gaseous SiF3(OPh) (name: trifluoro(phenoxy)silane) was studied in ωB97X-D3(BJ), where its Si-F distance (center to ligand) equals 1.576 Å, its Si-O distance equals 1.607 Å, its smallest F-Si-F angle equals 107 degrees, its largest F-Si-F angle equals 109 degrees, its smallest F-Si-O angle equals 108 degrees and its largest F-Si-O angle equals 112 degrees.
The reaction Cl* + H* → HCl(g) (recombinative desorption) at the two atoms of one dimer (Si-Cl and Si-H) on H-terminated Si0.75Ge0.25(001)-(2×1) apart from the reaction site, pseudomorphically strained to Si (−1.0%) (cell cross-section 2.36 nm² parallel to the surface) was studied in ωB97M-V//r2SCAN+rVV10 (remark: r2SCAN+rVV10 missed its lab check on barriers; one random arrangement of the alloy; the saddle may be that of another motion), where its activation barrier equals 2.85 eV, its reverse barrier (from the adsorbed products) equals 0.01 eV and its overall barrier (largest rise from any state to a later one, desorption included) equals 3.15 eV.
Within r2SCAN-D4//ωB97X-D3(BJ), gaseous SiOCl2 (name: dichlorooxosilicon) is found to have an adiabatic ionization energy of 10.51 eV.
an adlayer of SiCl on Ir(111) (1.03 nm² cell) was studied in rev-vdW-DF2 (remark: at best metastable in rev-vdW-DF2), where its work function (10.7 per nm²) equals 5.20 eV and its mean Bader charge per adsorbate (10.7 per nm²) equals 0.77 e.
Within r2SCAN+rVV10, a shorted MIM structure with rhodium-terminated RhAl(001) plates and a (001)-oriented P4mm BaTiO3 insulator (thickness 17 cation planes, terminated by BaO, RhAl in the CsCl structure strained to match the ferroelectric, abrupt junctions, single-domain state, plane 1 at the interface that P points away from) (remark: not checked against measurements; the electrode is strained by up to 5.7%) is found to have a mean cation Bader charge in cation plane 1 of 1.47 e, a mean cation Bader charge in cation plane 2 of 2.27 e, a mean cation Bader charge in cation plane 3 of 1.56 e, a mean cation Bader charge in cation plane 4 of 2.28 e, a mean cation Bader charge in cation plane 5 of 1.56 e and a mean cation Bader charge in cation plane 6 of 2.29 e.
Within DFT (r2SCAN), the point defect Mo_i in ferroelectric LN is found to have a distance from the Mo atom to its nearest neighbour, O (charge 0) of 2.11 Å.
Hf(OEt)4 adsorbed on Ru(0001), with a full layer of H in fcc hollows (coverage 0.63 per nm², reacted: HfC8H21O4 (with H from the surface, on Ru)) was studied in rev-vdW-DF2 (remark: not checked against measurements; counts from the monomer, though the vapour can be largely dimers; other products may be lower), where its reactive adsorption energy from the gas (negative if exothermic) equals -0.88 eV.
electron ionization of gaseous SnH2(C2H4) with neutral loss of SnH2 to leave C2H4⁺ and 2 free electrons was studied in B2GP-PLYP-D3(BJ)//ωB97X-D3(BJ) (remark: not checked against measurements), where its thermochemical threshold energy at 0 K equals 10.85 eV.
Within ωB97M-V//ωB97X-D3(BJ), the gas-phase dissociation AlCl2(OSiMe3)⁺ → AlCl2⁺ + OSiMe3 (remark: not checked against measurements) is found to have a dissociation energy at 0 K of 4.13 eV.
The point defect N_i in 4H-carborundum (4H polytype, charge 0, spin 1/2, about Cs symmetry, nucleus: C with 1 N at 1.37 Å and 2 Si at 1.79 Å, with the most spin) was studied in r2SCAN on HSE06 geometries (remark: in a test radical the isotropic part was over 25% off the all-electron value), where its isotropic ¹³C hyperfine coupling a equals 114 MHz and its axial ¹³C hyperfine coupling b (A∥ = a + 2b) equals 66.7 MHz.
Within RPBE, indium(III) phosphide (space group F-43m) ((111)[1-10] shear loading, all other σ_ij = 0) (remark: not checked against measurements) is found to have an engineering shear strain at the peak stress of 33.4 %.
one Ta atom on free-standing monolayer 1H-MoS2 with O in place of both S atoms of one column (at the transition state for passing through) was studied in r2SCAN+rVV10, where its distance from the sheet's mid-plane equals 1.06 Å, its Bader charge of Ta equals 1.88 e, its Hirshfeld moment of Ta equals 0.18 μB, its net spin moment equals 1 μB, its shortest Ta-O distance equals 1.91 Å and its shortest Ta-S distance equals 2.37 Å.
Within LAK ΔSCF on r2SCAN geometries, the metal atom (of those within 4 Å) whose 1s level changes most at interstitial H (charge +1) in amorphous phase of In-Ga-Zn-O with 10:1:1 cation stoichiometry (remark: not checked against measurements; a learned potential made the glass; some sites aren't minima in HSE06; some sites include a lasting rearrangement of the glass) is found to have a scatter (1σ) of the core-level In 3d binding-energy shift (over 10 sites where that is In) of 0.27 eV.
Within rev-vdW-DF2, CHNH2* → CNH2* + H* on the Al-terminated θ-CuAl2(001) surface (remark: not checked against measurements) is found to have a reaction energy (each species adsorbed separately) of 1.31 eV.
the gas-phase reaction SiHBr3 → SiBr3 + H was studied in PBE0-D3(BJ), where its Si-H distance to the leaving ligand in the reactant equals 1.471 Å, its total Wiberg-Mayer bond order to the leaving ligand equals 0.87, its relaxed force constant of the bond that breaks equals 299 N/m, its Bader charge on the leaving ligand in the reactant equals -0.63 e and its electronic dissociation energy to unrelaxed fragments equals 364 kJ/mol.
Al on Ga's site next to interstitial O in beta-Ga2O3 (space group C2/m) (in its lowest form at each charge) was studied in DFT (r2SCAN) (remark: not checked against measurements), where its transition level above valence band (0/-2) equals 2.29 eV, its pressure coefficient of the transition level's height above the valence band (0/-2) equals 4 meV/GPa and its pressure coefficient of the transition level's depth below the conduction band (0/-2) equals 41 meV/GPa.
the gas-phase reaction SiH2Br2 + NH3 → SiHBr2(NH2) + H2 was studied in PBE0-D3(BJ) (remark: not checked against measurements; the barrier from the reactants' complex may be much higher), where its activation enthalpy at 298 K (one step, from separated reactants) equals 128.6 kJ/mol and its activation entropy at 298 K and 1 bar (one step, from separated reactants) equals -142 J/(mol K).
the formation of [Ti(C2H4NO2)(OH)3(H2O)] from [Ti(OH)4(H2O)2] and C2H5NO2 in aqueous solution with release of 2 H2O (ligand, in any protonation state: glycinate) was studied in PBE0-D3(BJ)/SMD//B3LYP-D4 with 12 explicit outer waters (remark: not checked against measurements, and ωB97M-V/SMD's mean absolute error on binding constants is 1.8 log units), where its log10 of the equilibrium constant at 25 °C equals 7.6.
monoclinic (P21/c) ZrO2 with Ce on 6.25% of the cation sites (stress-free, one quasi-random Zr30Ce2O64 cell) was studied in HSE06 on r2SCAN+rVV10 geometries (remark: not checked against measurements), where its highest filled level relative to the polar Pca21 phase's (aligned at the anions) equals -0.02 eV and its lowest empty level relative to the polar Pca21 phase's (aligned at the anions) equals 0.08 eV.
Within PBE0-D3(BJ)//ωB97X-D3(BJ), the gas-phase dissociation Ru(allyl)I → RuI + allyl (remark: not checked against measurements) is found to have a bond dissociation energy at 0 K of 3.13 eV.
The ligand transfer F* + TiCl4 → Cl* + TiFCl3, which hands Cl to a top Hf atom (originally bonded to 5 F and 3 O) on fluorinated (-111) surface of monoclinic HfO2 with 18.3 F atoms per nm² (simulation cell with a 1.31 nm² cross-section parallel to the surface) was studied in RPBE//r2SCAN+rVV10 (remark: not checked against measurements; the ligand ends on another atom; the starting site has a lower form; the surface is metastable, as it has a lower form), where its reaction energy (from the separated reactants to the separated products) equals 0.21 eV and its desorption energy of the gaseous product equals -1.35 eV.
Within DFT (r2SCAN), wurtzite AlN with Sc on 33.3% of the cation sites (stress-free, one quasi-random Al32Sc16N48 cell, lowest unconstrained path found for polarization reversal in 48 formula units) (remark: not checked against measurements) is found to have a switching barrier of 58.1 meV per formula unit.
an isolated Ru adatom on a pseudomorphic Co monolayer on Cu(100) was studied in DFT (PBEsol) (remark: the adatom is metastable, as it's lower once it enters or rearranges the surface; the added element's arrangement is assumed), where its energy change on exchange with a surface atom equals -0.385 eV.
Within DFT (r2SCAN), an O atom (bonded to 2 In, 1 Ga and 1 Zn; 2.94 Å from the defect) at an O vacancy holding two H (charge +2; as one H on metal and a hydroxyl; the missing O was bonded to 1 In and 2 Ga; nearest metals Ga at 1.9 Å, Ga at 2.1 Å, In at 2.3 Å, Zn at 2.9 Å and Zn at 3.1 Å) in amorphous-phase InGaZnO4 (remark: such values missed their lab check; a learned potential made the glass; includes a lasting rearrangement of the glass) is found to have a quadrupole coupling C_Q of ¹⁷O of -1.49 MHz and a field-gradient asymmetry η of 0.50.